Simulation summary

compound; symmetry; theory; CBM effective mass [mₑ]
Tm(OH)2Cl; P21/m, #11; r²SCAN+rVV10; 1.00